{"formula": "polar o-ZrO2 with 6.25% of the cations replaced by Gd and 1.56% of the O sites left vacant as compensation", "case": "(111) film at +2% biaxial strain, one quasi-random Zr30Gd2O63 cell, uniform polarization reversal with the polar and spacer layers swapping roles", "xc": "r2SCAN+rVV10", "remark": "this method missed its lab check; real films switch at far lower fields", "intrinsic coercive field from the path's steepest slope (forward) [MV/cm]": 3.0, "intrinsic coercive field from the path's steepest slope (backward) [MV/cm]": 4.1}
{"formula": "CaF2(111)", "case": "reaction Ca* + 2 F* + 2 Hacac(g) → Ca vacancy + Ca(acac)2(g) + 2 HF(g) at a top Ca atom (originally bonded to 7 F), 1.52 nm² cell", "xc": "HSE06-D3(BJ)//r2SCAN+rVV10", "remark": "r2SCAN+rVV10 missed its lab check on which materials etch", "overall reaction energy per atom removed [eV]": 5.19}
{"formula": "amorphous HfO2 film on a monolayer of WS2", "case": "model's 16 W atoms bonded to six S in the monolayer WS2 in a stack", "xc": "PBEsol on HSE06+D3(BJ) geometries", "remark": "atoms' shifts narrowly missed their lab check; one small model of the interface", "mean initial-state W 4f binding-energy shift (relative to the mean line inside the monolayer WS2) [eV]": 0.00, "lowest initial-state W 4f binding-energy shift (relative to the mean line inside the monolayer WS2) [eV]": -0.06, "highest initial-state W 4f binding-energy shift (relative to the mean line inside the monolayer WS2) [eV]": 0.08}
{"formula": "diamond cubic silicon", "case": "V_Si-mediated C_Si diffusion, path: the lowest for long-range travel, charge 0", "xc": "HSE06", "remark": "a change of spin could lower the barrier; a rival form or path lies close; the same calculation in r2SCAN missed its lab check", "migration volume (positive if pressure raises the barrier) [Å³]": 3.0, "slope of the migration barrier with tensile biaxial strain in the (001) plane (minimum over orientations) [meV/%]": -138, "slope of the migration barrier with tensile biaxial strain in the (001) plane (maximum over orientations) [meV/%]": 51, "slope of the migration barrier with tensile strain under uniaxial stress along [110] (minimum over orientations) [meV/%]": -153, "slope of the migration barrier with tensile strain under uniaxial stress along [110] (maximum over orientations) [meV/%]": 43}
{"formula": "amorphous InGaZnO4 of low density (5.24 g/cm³)", "case": "In atom (bonded to 5 O; 2.68 Å from the defect) at interstitial H (charge -1; as a hydroxyl; nearest metals Zn at 2.5 Å, Ga at 2.5 Å, In at 2.6 Å, In at 2.7 Å and Zn at 3.0 Å)", "xc": "r²SCAN", "remark": "not checked against measurements; a learned potential made the glass; metals trap two of the electrons, and in HSE06 such forms are almost never as stable as charge +1; includes a lasting rearrangement of the glass; without the cell's charged background, about 0.2 eV higher per unit of positive charge; with the core hole its sign may differ", "initial-state In 1s binding-energy shift (relative to its element's mean in the defect-free film) [eV]": 0.07, "initial-state In 1s binding-energy shift (relative to the same atom without the defect) [eV]": 0.10}
{"formula": "gas-phase dissociative ionization e⁻ + SiMeEt → SiMe + C2H5⁺ + 2 e⁻", "xc": "ωB97M-V//ωB97X-D3(BJ)", "remark": "not checked against measurements", "thermochemical threshold energy at 0 K [eV]": 11.04}
{"formula": "bare alpha-Al2O3 (0001)", "case": "surface Al atom (bonded to 3 O, and to C of the adsorbate; 0.2 Å above the adsorbate-free surface's top heavy atom) beside intact adsorbed GaEt3, coverage 0.73 per nm²", "xc": "HSE06 ΔSCF on r2SCAN+rVV10 geometries", "remark": "its lab check passed, but had no case like this; at best metastable, as a reacted form is lower", "core-level Al 2p3/2 binding-energy shift (relative to the substrate's own line) [eV]": 0.39}
{"formula": "nickel monosilicide (NiSi)", "sg": "Pnma", "case": "interstitial S (S_i) diffusion, at rest S takes a site of Ni and pushes that atom out, in the fastest direction, along [010], under 1 bar of S2, as if the solution stayed dilute and no compound formed", "xc": "RPBE + harmonic transition-state theory on rescaled r2SCAN geometries and vibrations", "remark": "not checked against measurements; the small cell strains the saddle, raising its energy; the barrier within one plane is at rougher settings; one saddle of the network is mostly a move of host atoms, with an assumed prefactor; an unconverged hop may be higher; a lower path may have been missed", "log10 of the permeability in atoms/(m s) (100 °C)": -39.0, "log10 of the permeability in atoms/(m s) (400 °C)": -14.2, "log10 of the permeability in atoms/(m s) (800 °C)": -2.6}